DFT-LDA run on Cu₂ZnSiSe₂Te₂ (Fmm2) (remark: doubtful: it includes the strain energy of another functional's geometry) finished: formation energy = -0.12 eV/atom
DFT (PBEsol) run on ScAlN₂ (R3̄m) finished: formation energy = -1.67 eV/atom
hybrid DFT (HSE06) run on V₂MoSi (P4₂/mmc) (remark: doubtful: it includes the strain energy of another functional's geometry) finished: formation energy = -0.54 eV/atom
DFT (PBEsol) run on Y₃Sc₂Al₂N₇ (R3̄m) finished: formation energy = -1.61 eV/atom
rVV10 run on Zr₃Te₂ (I4/mmm) finished: formation energy = -0.67 eV/atom
DFT (PBEsol) run on KZnSb (P6̄m2) finished: formation energy = -0.36 eV/atom
hybrid DFT (HSE06) run on Fr2MnI2Cl4 (I4/mmm) finished: formation energy = -1.40 eV/atom
MS-PBEl run on MgSc₂Cd (Fm3̄m) finished: formation energy = -0.21 eV/atom
PET-OMat-S (machine-learned potential) run on Ta₅Ru (C2/m) finished: formation energy = -0.20 eV/atom
vdW-DF3-opt1 run on Ta₂Mo₂CN (P3̄m1) finished: formation energy = -0.47 eV/atom
PET-OMat-S (machine-learned potential) run on Pb6Se5 (C2/m) finished: formation energy = -0.42 eV/atom
OFR2 run on TaAgCo2 (P4/mmm) finished: formation energy = 0.05 eV/atom
WC run on Hg₇Cu (Fmmm) (remark: doubtful: it relaxed to a cell whose proportions differ from the given one's by over 8%) finished: formation energy = 0.00 eV/atom
DFT (r2SCAN) run on Zn₈Se₅Te₃ (P3m1) finished: formation energy = -0.71 eV/atom
DFT (PBEsol) run on Ba2PI (R3m) finished: formation energy = -1.52 eV/atom
DFT (PBEsol) run on CaTiF₆ (calcium hexafluorotitanate) (Fm3̄m) finished: formation energy = -3.66 eV/atom
PET-OMat-S (machine-learned potential) run on SrAlGaS₄ (I222) finished: formation energy = -1.30 eV/atom
PET-OMAD-S (machine-learned potential) run on PtPdAgZn (Pmmm) finished: formation energy = -0.26 eV/atom
PBEsol+SOC run on BiGa₂Al₃As₆ (P3m1) finished: formation energy = -0.22 eV/atom
DFT (PBEsol) run on Hf₄Pt₄Zn₃Hg (P1̄) finished: formation energy = -0.79 eV/atom
hybrid DFT (HSE06) run on Ge₃Si₂C₃ (Fmm2) finished: formation energy = 0.33 eV/atom
RPA@r²SCAN run on Li2GaRhO4 (P2/m) finished: formation energy = -1.83 eV/atom
DFT-LDA run on Ta2CSi (Pmc21) finished: formation energy = -0.20 eV/atom
WC run on In₂S₂Te (I4₁md) finished: formation energy = -0.47 eV/atom